We ran LDA on AlScGaIn₃P₆ (space group C2) (remark: doubtful: it includes the strain energy of another functional's geometry) and found that its energy of mixing from In3GaAl2P6 and In3GaSc2P6 in the C222 structure is 1.677 meV/atom.